Simulation summary

| compound | symmetry | case | experimental value | method | result |
|---|---|---|---|---|---|
| Ni3Cu | I4/mmm | -1.5% uniaxial strain along [110] | - | DFT-PBE | calculated band gap Eg 0.00 eV |
| L21 MnCo2Ga | - | - | ordered moment 3 μB (L21, for Mn) | DFT-PBE | mean density of states in a window of roughly ±0.2 eV centred on EF 0.589 states/eV per atom; mean Fermi speed 2.018 10⁵ m/s; spin polarisation near the Fermi level 67.86 %; maximum site-projected spin moment 2.742 Bohr magnetons; free-carrier plasma energy averaged over all directions 2.181 eV; mean ρ0 × λ over crystal directions 24.21 10⁻¹⁶ Ω m² |
| orthorhombic Cd2SnMgO4 | Pmm2 | +1.6% isotropic strain within the (001) plane | - | PET-MAD-S 1.6 (machine-learned potential) | E_strain 2.756 meV atom⁻¹; average in-plane normal stress (+ tensile, − compressive) 1.664 GPa |
| BaSrTi2O6 | P4/mmm | -0.75% uniaxial strain along [001] | - | rigid-ion Morse (force field) | lowest optical phonon frequency at Γ (imaginary shown as negative) 118.1 cm-1 |